DFT results

r2SCAN+rVV10 predicts that AuBrHg₃ (R-3m) has a formation energy per atom of -0.13 eV atom⁻¹.